Computed values

According to r2SCAN meta-GGA, NbNi2Zn (space group #59) has an E_f of -0.23 eV atom⁻¹.

According to r2SCAN meta-GGA, the (001) surface of La5AuTe4 (space group I4/mmm) has a work function Φ of 2.67 eV.

At the HSE06 hybrid DFT level, Tl5VO5 (space group #82) shows a calculated minimum direct energy gap of 2.62 eV.

At the r2SCAN+rVV10 level, Hf3Ni3Bi3Sb (space group R3c) shows a net magnetic moment μ of 0.00 μB per atom.

At the DFT (PBEsol) level, Ge4MoO11 (space group #2) shows a net magnetic moment μ of 0.00 μB per atom.

At the r2SCAN meta-GGA level, LiSrAlSb2 (space group #156) shows a cell volume per atom of 28.1 A^3/atom.

At the r2SCAN meta-GGA level, YbBO3 (space group C2/c) shows a B0 of 179 GPa.

According to r2SCAN meta-GGA, TaMo8Fe (space group #83) has an E_f of 0.00 eV atom⁻¹.

At the HSE06 hybrid DFT level, Hf2Ru4SnGe (space group R-3m) shows a calculated Eg of 0.40 eV.

At the HSE06 hybrid DFT level, KMg2BiSe (space group #63) shows a calculated minimum direct energy gap of 2.09 eV.

According to r2SCAN+rVV10, titanium diantimonide (space group #140) has a net magnetic moment μ of 0.00 μB per atom.

According to r2SCAN+rVV10, Ge3Te2Se (space group #156) has a net magnetic moment μ of 0.00 μB per atom.